Calculated properties

formula; space group; case; method; remark; result
Zr2O3Te; Pmm2; -; SevenNet-0+D3(BJ) (machine-learned potential); -; enthalpy of formation -2.48 eV per atom
8H-SiC; -; uniaxial strain ε = -0.75% along [11-20]; PBE; -; avg. transverse strain ε_T 0.107 %
In2SbAlN4; I-4; -; r2SCAN; -; volume 14.9 Å3/atom
ordered Si0.125Ge0.875; P-43m; (111) biaxial strain, ε = -0.8%; GFN1-xTB (tight binding); without LO-TO splitting; highest phonon wavenumber at q = 0 (without LO–TO splitting) 316 cm^-1
bismuth ruthenium iron oxide (Bi2RuFeO6); R3; (0001) biaxial strain, ε = +1.2%; PBE; not the ground state; volume 12.9 Å3/atom
cesium scandium molybdenum oxide (CsScMo2O8); P-3m1; uniaxial strain ε = +0.5% along [1-100]; PBE; -; volume 21.0 Å3/atom
Rb2TeCl3Br3; R3m; +4.5% uniaxial strain along [11-20], other dimensions held; PBEsol; -; "average nearest-neighbour interatomic distance 2.845 Å; smallest first-neighbour distance of chlorine 2.542 Å; longest Cl bond length in the first coordination shell 2.545 Å"
Te; Pm-3m; started as Pmma; LDA; -; D(E) averaged from about 0.4 eV below to about 0.4 eV above E_F 0.580 states/eV per atom
Ni-Sn-Bi compound Ni2SnBi; P-6m2; -; PBEsol; -; lowest q = 0 optical phonon frequency ν_opt (minus sign if imaginary) 118.0 cm^-1
Y2CuGa8; P4/mmm; +1% uniaxial strain along [100], other dimensions held; LDA; -; D(E) averaged from about 0.4 eV below to about 0.4 eV above E_F 0.373 states/eV per atom
chromium molybdenum oxide (Cr2MoO9); Cmmm; -; LDA; -; total magnetic moment per atom 0.00 Bohr magnetons per atom
copper zinc hafnium sulfide (Cu2ZnHfS4); I-4; uniaxial strain ε = -1% along [110]; PBE; -; computed direct band gap 1.544 eV